DFT results

According to r2SCAN, CaPm30N30S (R-3) (remark: 4f moments left out) has a total magnetic moment per atom of 0.0 μ_B/atom.
According to r²SCAN+U+rVV10, the (010) surface plane of Mo1 O7 Rb1 Re1 (Cmc21) has a valence band maximum below the vacuum level of 5.5 eV.
At the r2SCAN level, C7 Ti3 W4 (P63/mmc) shows a shear modulus of 256 GPa and a Young's modulus (Y) of 613 GPa.
At the r²SCAN+rVV10 level, Bi1 Mg2 O6 V1 (Cmcm) shows a ρ_calc of 5.14 g/cm^3, an energy relative to competing phases of 8 meV atom⁻¹ and a cohesive energy per atom of 5.34 eV/atom. Measurements on Bi1 Mg2 O6 V1 (Cmcm) find a density of 5.093 g/cm³ (single crystal, calculated from X-ray cell, single-crystal X-ray diffraction).